First-principles data

When a random alloy of Mo1.476Nb0.524C (P-31m) is calculated with r2SCAN meta-GGA, the E_f is -0.26 eV per atom.
We ran r²SCAN+rVV10 with HSE06 band edges on a fluorine atom occupying an oxygen lattice site in kermesite (antimony oxysulfide) (Wyckoff 2i, x = 0.03, y = 0.4, z = 0.07, growth conditions giving the defect its lowest formation energy) (remark: further charges may be stable) and found that its E_form at the VBM (q = +1) is -0.94 eV and its E_form at the VBM (q = 0) is 1.01 eV.
When Al on Zr's site next to Sr on Hf's site in HfZrO4 (Pc) (an ordered alloy) is calculated with HSE06 hybrid DFT (remark: the host may rearrange around Al_Zr–Sr_Hf(0)), the total magnetic moment in charge state 0 is 1 μB.
We ran HSE06 hybrid DFT on Cu on Zn's site next to a vacancy of O in wurtzite ZnO (P63mc) (remark: shallow levels aren't counted) and found that its highest stable charge state q_max is 2 e and its lower limit of the stable charge-state range is -1 e.
When the (110) surface of AgAlSeS (Cc) (ending in S over Al, from the bulk band edges) is calculated with r2SCAN meta-GGA, the conduction band minimum below the vacuum level is 4.11 eV.
We ran DD-RSH-CAM on the chlorine vacancy in calcium hydroxide chloride (Ca(OH)Cl) (P63mc, hexagonal) (remark: further charges may be stable) and found that its (+/0) charge transition level above the VBM is 6.69 eV, its (+/0) charge transition level below the CBM is 2.25 eV, its (0/−) charge transition level above the VBM is 7.66 eV and its (0/−) charge transition level below the CBM is 1.27 eV.
When the zirconium self-interstitial in orthorhombic zirconium phosphate tungstate is calculated with r²SCAN with HSE06 band edges (remark: further charges may be stable), the emission FWHM at 300 K for hole capture in charge state +3 is 0.71 eV.
When the (10-12) surface plane of FeCa6N5 (P63/mcm, hexagonal) (top layer Ca, then N, Ca, N, Ca and N, from the bulk band edges) is calculated with HSE06 hybrid DFT, the conduction band minimum below the vacuum level is 0.87 eV.